crystal & space group & system & method & calculated direct gap Eg,dir [eV] \\
\hline
trigonal Zn6SSe2Te3 & P3m1 & - & PBE0 & 2.083 \\
β-zirconium molybdate & - & uniaxial strain ε = -1.6% along [010] & r2SCAN & 3.393 \\
cubic LiAgSe & F-43m & - & HSE06 & 1.234 \\
SrCaYAgSe4 & P2/m & +1.6% biaxial strain in the (001) plane & HSE06 & 2.312 \\
monoclinic Ag2Ga2STe3 & C2 & P = 3 GPa & HSE06 & 1.567 \\
monoclinic CsRb2Ir3S6 & Cm & ε_biax = -1% in the (001) plane & optB86b-vdW & 1.331 \\
trigonal Hf2Zr2S3Se5 & P3m1 & under biaxial strain of +3% in the (0001) plane, other dimensions fixed & r²SCAN+D3(BJ) & 1.425 \\
orthorhombic Al4InP3Se3 & Pmm2 & - & GW (G0W0 from HSE06) & 2.483 \\
triclinic AuGaSe2 & P1 & keeping the AuGaTe2 lattice & HSE06+D3(BJ) & 2.033 \\
orthorhombic InAlB2P4 & Pmm2 & P = 5 GPa & r²SCANh & 1.106 \\
trigonal Pb2P2Te5 & P-3m1 & - & HSE06 & 0.675 \\
monoclinic gallium vanadate & P2/c & keeping the InVO4 lattice & r2SCAN & 1.968 \\